First-principles data

* neutral I atom interacting with a neutral Ba atom in vacuum, lowest electronic state found, the interaction energy over the bare nuclei's repulsion: scalar-relativistic r2SCAN (remark: not checked against measurements) screening function Φ(R = 1.4 Å) 0.00279, screening function Φ(R = 1.5 Å) 0.00215, screening function Φ(R = 1.6 Å) 0.00166, screening function Φ(R = 1.8 Å) 0.000933, screening function Φ(R = 2 Å) 0.000444, screening function Φ(R = 2.2 Å) 0.000139